Computed values

According to PBEsol, a neutral Ba vacancy (V_Ba) (12-fold site) in Er2Ba3O5Cl2 [I4/mmm] (periodic cell with 24 atoms) has a mean outward NN displacement Δr around the defect of 0.062 Å and a max. displacement of host atoms of 0.094 Å.

According to PBEsol, GaCrV6 [Pm-3] has a ν_H of 0.316, a speed of sound (longitudinal, polycrystalline) of 6.732 km/s, an isotropic aggregate V_S of 3.492 km/s and a θ_D from elastic constants of 497.3 K.

According to HSE06, the (10-10) face of BiInSe2 [R-3m] (11.0 Å slab) has an IP of 4.49 eV.

At the r2SCAN-L level, the (1 0 0) face of In2Pd7Ba3 [C2/m] (9.4 Å slab) shows a work function of 3.18 eV.

At the vdW-DF-cx level, the (1 1 0) face of NbTi [P4/mmm] (7.2 Å slab) shows a work function of 4.82 eV.

At the r2SCAN level, a Mn substitutional on Co (Mn_Co) (12-fold site) in Co9GdSi2 [I41/amd] (1 of 18 replaced) shows a D(E) averaged from about 0.4 eV below to about 0.4 eV above E_F of 0.906 states/eV per atom, a spin polarisation of the electronic states near the Fermi level of -51.54 %, a total spin magnetic moment of the cell of 38.19 Bohr magnetons and a largest single-site spin moment (m_max) of 6.663 Bohr magnetons.

At the MS0 level, a neutral Gd vacancy (V_Gd) in GdMg3 [Fm-3m] (32-atom cell, Mg-rich growth conditions) (remark: not the ground state; doubtful: it includes the strain energy of another functional's geometry) shows a ΔE_f of -0.06 eV.

According to HSE06, the (11-20) face of AlInBP3 [P3m1] (9.3 Å slab) has a computed E_g^dir of 1.401 eV.